{"formula": "Tl3USn2Se6", "sg": "C2/m", "xc": "r2SCAN+rVV10", "average electron effective mass [m_e]": 6.40}
{"formula": "SrIn2Te2Se2", "sg": "Cccm", "xc": "r2SCAN+rVV10", "average electron effective mass [m_e]": 0.52}
{"formula": "Tl2PdCr2S6", "sg": "C2/m", "xc": "r2SCAN", "average electron effective mass [m_e]": 1.60}
{"formula": "KNaScF5", "sg": "C2/c", "xc": "r2SCAN", "average electron effective mass [m_e]": 1.40}
{"formula": "RbAg(NO3)2", "sg": "P2_1/c", "xc": "r2SCAN", "average electron effective mass [m_e]": 2.50}
{"formula": "Cs2CaMgAs2", "sg": "P-4m2", "xc": "r2SCAN+rVV10", "average electron effective mass [m_e]": 0.29}
{"formula": "Na2SeO4", "sg": "Cmcm", "xc": "r2SCAN", "average electron effective mass [m_e]": 0.56}
{"formula": "Mn5Ti3O16", "sg": "Cm", "xc": "r2SCAN+U", "average electron effective mass [m_e]": 3.00}